Q: What does DFT-PBEsol give for the point defect Ta_W (site 2 of 3) in ordered W₀.₇₅Mo₀.₂₅O₃ (space group #75) (substitution level 1/6) (remark: doubtful)?
A: The change in average atomic volume is 3.860 %.

Q: What does DFT-PBE give for the point defect F_O in stishovite (SiO₂) (space group #136) (with 25% fluorine) (remark: doubtful)?
A: The change in average atomic volume is 61.21 %.

Task: estimate the DFT-PBEsol result for the point defect Ba_K in KNiPS₄ (space group #136) (substitution level 1/4) (remark: doubtful).
Answer: change in average atomic volume -1.745 %

Task: estimate the DFT-PBE result for the point defect In_Sn in PbSnSeTe (space group #160) (substitution level 1/7) (remark: doubtful: the cells may differ in a second way, such as a distortion that only some of them made, so their differences needn't come from the stated change).
Answer: change in average atomic volume -2.200 %

Task: estimate the DFT-PBEsol result for the point defect N_O (site 1 of 3) in Pb₂ZrTiO₆ (space group #107) (with 8.33% nitrogen).
Answer: change in average atomic volume 0.778 %

Task: estimate the DFT-r2SCAN result for the point defect W_Nb (site 5 of 8) in Nb₂CN (space group #6) (substitution level 1/16).
Answer: change in average atomic volume -0.547 %

Q: What does DFT-r2SCAN give for the point defect Hf_Zr in ZrN (space group #194) (with 25% hafnium) (remark: doubtful)?
A: The change in average atomic volume is -1.178 %.

Q: What does DFT-r2SCAN give for the point defect Br_I in cubic LiI (substitution level 1/16) (remark: doubtful)?
A: The change in average atomic volume is -1.745 %.

Task: estimate the DFT-PBE result for the point defect Ti_Al in ReO3-type AlF₃ (substitution level 1/8) (remark: doubtful).
Answer: change in average atomic volume -0.026 %

Task: estimate the PBE+D3(BJ) result for the point defect Sn_Ga (site 1 of 4) in Ga₄TeSe₂S (space group #156) (with 25% tin) (remark: doubtful).
Answer: change in average atomic volume 0.988 %

Q: What does DFT-PBEsol give for Au substituting for Ag (site 2 of 2) in 4H-Ag (space group P63/mmc) (25% Au) (remark: doubtful)?
A: The change in average atomic volume is 0.362 %.

Q: What does rev-vdW-DF2 give for V substituting for Ta in CrTaSe4 (space group P-6m2) (1 in 4) (remark: doubtful)?
A: The change in average atomic volume is -1.075 %.